compound & case & functional & remark & d$_{min}$(W–Cl) [Å] & largest bonded W–Cl distance [Å] & adsorbate–surface W–N bond length [Å] & adsorbate–surface W–Ta bond length [Å] & vertical position with respect to the top non-H surface atom prior to adsorption [Å] \\
\hline
distorted cubic TaN(100) without adsorbates & W atom (bonded to 5 Cl, and to N and 2 Ta of the surface) of intact adsorbed WCl5, θ = 0.65 nm⁻² & r2SCAN+rVV10 & the thin slab distorts; the surface is metastable, as it has a lower form & 2.40 & 2.51 & 2.18 & 2.70 & 1.5 \\